DFT results

TiNbRu2 [P4/mmm], Mn substituting for Ru, 1 in 16 | GGA-PBEsol | lattice constant a 4.366 Å | lattice constant c 3.092 Å | mean distance from the doped site to its 8 nearest neighbours 2.616 Å | change in volume per atom -0.640 %
In3GaP4 [Cm], (010) surface plane, t_film = 8.2 Å | r2SCAN meta-GGA | electron affinity 3.86 eV
Mn3CuAs2 [P4mm], P substituting for As (next to 4 Cu and 5 Mn), 12.5% P | GGA-PBEsol | lattice constant a 3.644 Å | lattice constant c 5.919 Å | mean distance from the doped site to its 9 nearest neighbours 2.415 Å | change in volume per atom -1.321 %
TaSiC2 [P3m1], neutral H interstitial, 32-atom cell, from the pure elements | GGA-PBE | formation energy -0.09 eV